r2SCAN+rVV10 shifted to the HSE06 gap gives rhombohedral Li3PuCl8 [R-3m, No. 166] a refractive index at long wavelengths of 2.04, an electronic permittivity of 4.16, a refractive index at 589 nm of 1.64, a birefringence at long wavelengths of 0.043, a birefringence at 589 nm of 0.246 and an onset of direct absorption at 1 per μm of 1.12 eV. r2SCAN+rVV10 shifted to the HSE06 gap gives Cs2CoCrS4 [Fddd] a refractive index at long wavelengths of 2.50, an electronic permittivity of 6.41, a refractive index at 589 nm of 2.31, a birefringence at long wavelengths of 0.875, a birefringence at 589 nm of 0.532 and an onset of direct absorption at 1 per μm of 1.17 eV. r2SCAN+rVV10 shifted to the HSE06 gap predicts that monoclinic K2Ce2HfS6 [C2/m, No. 12] has a refractive index at long wavelengths of 2.05, an electronic permittivity of 4.22, a refractive index at 589 nm of 2.12, a birefringence at long wavelengths of 0.155, a birefringence at 589 nm of 0.185 and a Abbe number of 18. r2SCAN+rVV10 shifted to the HSE06 gap predicts that Ag(HF2)F3 [P-1] has a refractive index at long wavelengths of 3.04 and a refractive index at 589 nm of 2.10. r2SCAN+rVV10 shifted to the HSE06 gap gives monoclinic Na3Pu2SbSe6 [C2/m, No. 12] a refractive index at long wavelengths of 2.49, a refractive index at 589 nm of 2.67, a birefringence at long wavelengths of 0.233, a birefringence at 589 nm of 0.325 and an onset of direct absorption at 1 per μm of 2.50 eV. r2SCAN shifted to the HSE06 gap predicts that tetragonal LaCeAg2O2Se2 [P4mm, No. 99] has a refractive index at long wavelengths of 2.37, an electronic permittivity of 5.62, a refractive index at 589 nm of 2.47, a birefringence at long wavelengths of 0.026, a birefringence at 589 nm of 0.047 and an onset of direct absorption at 1 per μm of 2.88 eV. r2SCAN shifted to the HSE06 gap gives triclinic CaAg6F12 [P-1, No. 2] a refractive index at long wavelengths of 2.16, an electronic permittivity of 4.76, a refractive index at 589 nm of 1.40, a birefringence at long wavelengths of 0.690, a birefringence at 589 nm of 0.351 and an onset of direct absorption at 1 per μm of 1.62 eV. r2SCAN+U shifted to the HSE06 gap predicts that orthorhombic CaVSb2O8 [Cmmm, No. 65] has a refractive index at long wavelengths of 2.06, an electronic permittivity of 4.25, a refractive index at 589 nm of 2.13, a birefringence at long wavelengths of 0.171, a birefringence at 589 nm of 0.197 and an onset of direct absorption at 1 per μm of 3.57 eV. r2SCAN+U shifted to the HSE06 gap gives monoclinic MgCoSi2O6 [C2/c, No. 15] a refractive index at long wavelengths of 1.71, an electronic permittivity of 2.91, a refractive index at 589 nm of 1.72, a birefringence at long wavelengths of 0.019, a birefringence at 589 nm of 0.020 and a Abbe number of 64. r2SCAN shifted to the HSE06 gap gives tetragonal Ba2Ag2CoO2Se2 [I4/mmm, No. 139] a refractive index at long wavelengths of 2.52, an electronic permittivity of 6.37, a refractive index at 589 nm of 2.76, a birefringence at long wavelengths of 0.148, a birefringence at 589 nm of 0.253 and an onset of direct absorption at 1 per μm of 1.95 eV. r2SCAN+U shifted to the HSE06 gap predicts that trigonal Sr3Cr2NbO9 [P-3m1, No. 164] has a refractive index at long wavelengths of 2.60, an electronic permittivity of 6.94, a refractive index at 589 nm of 1.53, a birefringence at long wavelengths of 1.001, a birefringence at 589 nm of 2.306 and an onset of direct absorption at 1 per μm of 1.34 eV. r2SCAN shifted to the HSE06 gap gives monoclinic KNa2HgF8 [P2/m, No. 10] a refractive index at long wavelengths of 1.69, an electronic permittivity of 2.86, a refractive index at 589 nm of 1.81, a birefringence at long wavelengths of 0.203, a birefringence at 589 nm of 0.278 and an onset of direct absorption at 1 per μm of 2.66 eV. r2SCAN+U+rVV10 shifted to the HSE06 gap predicts that triclinic V3TeBr4Cl3 [P1, No. 1] has a refractive index at long wavelengths of 2.26, an electronic permittivity of 5.12, a refractive index at 589 nm of 2.52, a birefringence at long wavelengths of 0.240, a birefringence at 589 nm of 0.599 and an onset of direct absorption at 1 per μm of 1.98 eV. r2SCAN+U shifted to the HSE06 gap predicts that triclinic MgVO3 [P-1, No. 2] has a refractive index at long wavelengths of 2.12, an electronic permittivity of 4.49, a refractive index at 589 nm of 2.19, a birefringence at long wavelengths of 0.285, a birefringence at 589 nm of 0.332 and a Abbe number of 16. r2SCAN+rVV10 shifted to the HSE06 gap gives monoclinic Rb2TcS3 [C2/m, No. 12] a refractive index at long wavelengths of 2.55, an electronic permittivity of 6.62, a refractive index at 589 nm of 2.40, a birefringence at long wavelengths of 0.831, a birefringence at 589 nm of 0.708 and an onset of direct absorption at 1 per μm of 1.01 eV.